Simulation summary

crystal; space group; method; calculated band gap [eV]
KMnVO4; R-3, No. 148; r2SCAN+U; 2.43
PbMnO3; Fd-3m, No. 227; hybrid DFT (HSE06); 0.00